DFT results

Task: estimate the BEEF-vdW result for GeSbSe3 (space group R-3, rhombohedral) (+1% strain applied along the [1-100] axis) (remark: without LO-TO splitting).
Answer: top optical phonon 305 cm⁻¹

Q: What does SevenNet-0 (machine-learned potential) give for ScCo3Al2 (space group P4/mmm) (remark: without LO-TO splitting)?
A: The top optical phonon is 370 cm⁻¹.